Calculated properties

formula & space group & case & functional & result \\
\hline
ordered Cd0.5Zn0.5SnSb2 & I-4, No. 82 & start: HSE06 & GW (G₀W₀@HSE06) & computed band gap 0.3 eV \\
Pt2PdMg8 & Immm, No. 71 & (010) surface plane & r2SCAN & surface energy 1.0 J/m² \\